Calculated properties

- CoNi5 (Cmmm): EAM (force field) lowest optical phonon at the zone centre (negative if imaginary) 186.0 cm⁻¹
- ordered Ba2Sb0.5As0.5 (P4/mmm): AM05 energy of formation -0.76 eV/atom
- ordered KNa0.5Li0.5ZnTe2 (C222): r²SCAN lattice constant a 6.339 Å, lattice constant b 15.00 Å, lattice constant c 6.335 Å, density 4.132 g/cm³, mean distance to the nearest neighbour 2.942 Å
- ordered Ge0.5Si0.5O2 (Cmmm), -0.8% biaxial strain in the (010) plane: MN12-SX calculated band gap 5.41 eV
- A15 Nb3Rh: sX-LDA density of states within about 0.4 eV of the Fermi level 0.701 states/eV per atom
- MgZrRhZn (F-43m): rSCAN density of states within about 0.2 eV of the Fermi level 0.654 states/eV per atom, mean Fermi velocity 4.397 10⁵ m/s
- Sr2As2O2S3 (C2/m): TASK (remark: doubtful) hole mass (harmonic mean over directions) 0.389 m_e
- SnSi3O8 (P3): MACE-MPA-0+D3(BJ) (machine-learned potential) energy of formation -2.58 eV/atom